Calculated properties

anti-Ruddlesden-Popper Sr4Sb2O [I4/mmm], (001) surface | r²SCAN | IP 3.46 eV
cobalt vanadium oxide (CoVO₄) [Pnma, No. 62], (201) surface | r²SCAN+U | E_ads(H) on an anion -2.28 eV
Hf₂NSe₂ [R3̄m, No. 166] | vdW-DF-cx | D_calc 9.78 g/cc | energy relative to the most stable decomposition products 108 meV atom⁻¹ | density of states at the Fermi level 0.29 per eV per atom
Tc₃Ge₂As [Pnma, No. 62] | r²SCAN+rVV10 (remark: the magnetic order is undecided) | maximum on-site magnetic moment 0.25 μ_B | saturation magnetisation μ_0M_s 0.00 T | unsigned degree of spin polarisation at E_F 0.00 % | min(E_non-FM) − E_FM -2 meV per magnetic atom
NbNi₈ intermetallic [I4/mmm, No. 139] | PBEsol | D_calc 9.41 g/cc | density of states at the Fermi level 1.23 per eV per atom
Na₂LiGe₃SeS₅ [P1̄, No. 2] | HSEsol | formation enthalpy -0.77 eV/atom
lead titanium oxide (Pb₂TiO₄) [P4₂/mbc, No. 135] | r²SCAN | average volume per atom 16.2 Å^3/atom
copper zirconium iodide (Cu₂ZrI₆) [Pc, No. 7] | r²SCAN+D4 | formation enthalpy -0.69 eV/atom
Hf2(O2)(PO4)2 [Cmce] | r²SCAN | K_0 171 GPa
(201̄) V₃Si₅As surface [C2, No. 5] | r²SCAN+rVV10 | surface energy per unit area 1.88 J/m²
Sc₆Hf₂Zr intermetallic [Amm2, No. 38], (011) surface | PBEsol | surface energy per unit area 1.47 J/m²
samarium hafnium nitride (Sm₂HfN₃) [P2₁/m, No. 11] | r²SCAN (remark: 4f levels left out) | calculated band gap 0.00 eV
Ta3VNi2 [Fmm2], (100) surface | r²SCAN | surface energy per unit area 2.83 J/m²
nickel platinum copper antimonide (Ni₄Pt₄Cu₆Sb₅) [I4̄, No. 82] | r²SCAN | D_calc 11.65 g/cc | energy relative to the most stable decomposition products 164 meV atom⁻¹ | cohesive energy E_c 4.17 eV/atom | density of states at the Fermi level 0.32 per eV per atom
Mo₃In intermetallic [Pm3̄n, No. 223] | r²SCAN | calculated band gap 0.00 eV
barium gold antimonide (BaAuSb) [P6₃/mmc, No. 194] | r²SCAN+rVV10 | formation enthalpy -1.06 eV/atom
Fe7Ge4 [R-3m] | r²SCAN (remark: the magnetic order is undecided) | net magnetic moment μ 0.00 Bohr magnetons per atom
tantalum tin nitride (Ta₉Sn₃N₄) [P6₃/mcm, No. 193] | PBEsol | average volume per atom 15.7 Å^3/atom
Pt₃RhSe₄I₂F₂ [P1, No. 1] | rev-vdW-DF2 | D_calc 7.40 g/cc | energy relative to the most stable decomposition products 81 meV atom⁻¹ | density of states at the Fermi level 0.23 per eV per atom
NBT [Amm2, No. 38] | r²SCAN | average volume per atom 11.9 Å^3/atom
Pt₈Be intermetallic [I4/mmm, No. 139], (211) surface | r²SCAN | surface energy per unit area 1.90 J/m²
scandium disilicate [P4₃2₁2, No. 96] | HSE06 | calculated minimum vertical gap between the valence and conduction bands 6.59 eV
Sc2Fe3Co [R-3m], (01-12) surface | r²SCAN | work function 3.51 eV
LaBi₁₁W₄Te₄O₄₂ [P1, No. 1] | r²SCAN+U | average volume per atom 13.4 Å^3/atom